Crystal  System  Method  Result
TS1 for Ge-Sn hydrolysis of GeH2(OH)-SnH3 (GeSn cluster model) in water  3 further explicit waters, in pure water, direct path with no adduct; at this point: Ge-O forms and Ge-Sn breaks  B3LYP-D4/C-PCM  Ge–Sn(leaving group) distance 4.010 Å; imaginary frequency magnitude 38 cm^-1; Ge-O distance (forming bond) 1.869 Å; angle between the incoming and leaving groups at the reaction center 163 degrees
TS2 of the aqueous GeH2(OH)-SnH3 + H2O reaction (Ge–Sn cleavage, cluster model of GeSn)  3 further explicit waters, in pure water, direct path with no adduct; at this point: H transfer  B3LYP-D4/C-PCM  Ge–Sn(leaving group) distance 4.272 Å; imaginary frequency magnitude 1321 cm^-1
the first transition state in the aqueous cleavage of the Ge-Sn bond of Ge(OH)3-SnH3 (a cluster model of GeSn) by water  3 further explicit waters, in pure water, associative path; at this point: Ge-O forms and 2 H transfers  B3LYP-D4/C-PCM  Ge–Sn(leaving group) distance 2.632 Å; imaginary frequency magnitude 745 cm^-1; Ge-O distance (forming bond) 2.013 Å; angle between the incoming and leaving groups at the reaction center 92 degrees
first transition state of Ge-Sn bond breaking in the wet etching of GeSn by aqueous OH⁻ (cluster model GeH2(OH)-SnH3)  3 further explicit waters, etchant at 1 mol/L, direct path with no adduct; at this point: Ge-O forms, Ge-Sn breaks and H transfer  B3LYP-D4/C-PCM  Ge–Sn(leaving group) distance 2.687 Å; imaginary frequency magnitude 154 cm^-1; Ge-O distance (forming bond) 2.457 Å; angle between the incoming and leaving groups at the reaction center 178 degrees
fourth intermediate in the aqueous oxidation of the Ge-Sn bond of GeF3-SnH3 (a cluster model of GeSn) by H2O2  3 further explicit waters, etchant at 1 mol/L, multistep oxidation; at this point: with the bond broken and nothing in its place  B3LYP-D4/C-PCM  Ge–Sn(leaving group) distance 5.887 Å
third intermediate in the aqueous cleavage of the Ge-Sn bond of GeF3-SnH3 (a cluster model of GeSn) by F⁻  3 further explicit waters, etchant at 1 mol/L, associative path; at this point: with the bond broken and a new group on the center  B3LYP-D4/C-PCM  Ge–Sn(leaving group) distance 5.363 Å; Ge–O bond distance (new bond) 1.831 Å; angle between the newly bound group and the leaving group at the reaction center 52 degrees
first transition state of Ge-Sn bond breaking in the wet etching of GeSn by aqueous OH⁻ (cluster model GeH3-SnH3)  3 further explicit waters, etchant at 1 mol/L, direct path with no adduct; at this point: Ge-O forms and Ge-Sn breaks  B3LYP-D4/C-PCM  Ge–Sn(leaving group) distance 2.807 Å; imaginary frequency magnitude 101 cm^-1; Ge-O distance (forming bond) 2.187 Å; angle between the incoming and leaving groups at the reaction center 178 degrees
intermediate minimum along the reaction coordinate for Ge–Sn scission by HF in the water-solvated GeSn model cluster GeH3-SnH3  3 further explicit waters, etchant at 1 mol/L, direct path with no adduct; at this point: with the bond broken and a new group on the center  B3LYP-D4/C-PCM  Ge–Sn(leaving group) distance 3.628 Å; Ge–F bond distance (new bond) 2.016 Å; angle between the newly bound group and the leaving group at the reaction center 170 degrees
second transition state in the aqueous oxidation of the Ge-Sn bond of GeF3-SnH3 (a cluster model of GeSn) by peracetic acid  3 further explicit waters, etchant at 1 mol/L, multistep oxidation; at this point: Sn-O forms, Ge-Sn breaks and H transfer  B3LYP-D4/C-PCM  Ge–Sn(leaving group) distance 3.665 Å; imaginary frequency magnitude 58 cm^-1
the fifth transition state in the aqueous cleavage of the Ge-Sn bond of GeF3-SnH3 (a cluster model of GeSn) by F⁻  3 further explicit waters, etchant at 1 mol/L, associative path; at this point: 2 H transfers  B3LYP-D4/C-PCM  Ge–Sn(leaving group) distance 4.743 Å; imaginary frequency magnitude 1292 cm^-1